Calculated properties

[HSE06] diamond cubic elemental silicon, Ti at an interstitial site, net charge: +1, number of unpaired electrons: 3: on-site force constant of Ti (in any direction) = 12.3 eV/Å²
[PBEsol] 4H-carborundum, substitutional Ti on the Si site, 4H phase, silicon k position, uncharged (remark: from a small supercell, whose images affect the defect strongly): on-site force constant of Ti (softest direction) = 20.1 eV/Å², on-site force constant of Ti (intermediate direction) = 24.6 eV/Å², on-site force constant of Ti (stiffest direction) = 24.6 eV/Å²
[HSE06] zinc-blende gallium(III) phosphide, substitutional Ti on the Ga site, defect charge of +1 (remark: from a small supercell, whose images affect the defect strongly): on-site force constant of Ti (in any direction) = 13.7 eV/Å²